DFT results

Crystal	Space group	Theory	Result
Cr3O8	C2/m	r2SCAN+U+rVV10	valence-band hole effective mass at an angle of 2° to the reciprocal axis a* 3.8 m₀; hole effective mass along [010] 7.2 m₀; valence-band hole effective mass at an angle of 2° to c 50 m₀
SnNiCdO4	Imma	r2SCAN+U	hole effective mass along the a axis 0.80 m₀; hole effective mass along [010] 17 m₀
In6IBr5	C2/m	r2SCAN+rVV10	valence-band hole effective mass at an angle of 10° to c 0.20 m₀; valence-band hole effective mass at an angle of 10° to the reciprocal axis a* 0.32 m₀; hole effective mass along [010] 0.44 m₀
Ti2Ca2SrO7	I4/mmm	DFT (r2SCAN)	effective mass of holes in the a–b plane 2.1 m₀; effective mass of holes in the c direction 1.0 m₀
GdCu3O6H6Cl3	P-3m1	DFT (r2SCAN)	effective mass of holes in the a–b plane 37 m₀; effective mass of holes in the c direction 46 m₀
ZrLaSbO6	P312	DFT (r2SCAN)	effective mass of holes in the a–b plane 9.4 m₀; effective mass of holes in the c direction 4.3 m₀
NpSr2K3S6	C2/m	r2SCAN+rVV10	hole effective mass along the a axis 2.8 m₀
Bi2IrCoZr2	Pm	DFT (r2SCAN)	hole effective mass along [010] 0.54 m₀; hole effective mass at 2 degrees from the crystallographic a direction 0.66 m₀; valence-band hole effective mass at an angle of 2° to the reciprocal axis c* 3.2 m₀
TaMn2Li3S6	C2/m	DFT (r2SCAN)	valence-band hole effective mass at an angle of 9° to the reciprocal axis a* 0.45 m₀; hole effective mass along [010] 0.58 m₀; valence-band hole effective mass at an angle of 9° to c 0.97 m₀
TlPuO5As	C2/c	DFT (r2SCAN)	effective mass of holes in the c direction 2.0 m₀
Al4InSe7	Pmn21	r2SCAN+rVV10	hole effective mass along the a axis 3.1 m₀; effective mass of holes in the c direction 6.8 m₀
Rb2NiTiS4	P-1	r2SCAN+rVV10	valence-band hole effective mass at an angle of 12° to the reciprocal axis a* 13 m₀; mh* (4° from b) 23 m₀
Cs4H2BrF	Imma	r2SCAN+rVV10	hole effective mass along [010] 5.9 m₀; effective mass of holes in the c direction 35 m₀; hole effective mass along the a axis 44 m₀
LuLi3P2	P-3m1	DFT (r2SCAN)	effective mass of holes in the a–b plane 1.0 m₀; effective mass of holes in the c direction 0.16 m₀
Li2NaAsSe4	I-42m	r2SCAN+rVV10	effective mass of holes in the a–b plane 1.7 m₀; effective mass of holes in the c direction 1.3 m₀
Zn2MoO7Te	P21	DFT (r2SCAN)	valence-band hole effective mass at an angle of 12° to the reciprocal axis c* 6.2 m₀; hole effective mass along [010] 6.5 m₀; hole effective mass at 12 degrees from the crystallographic a direction 11 m₀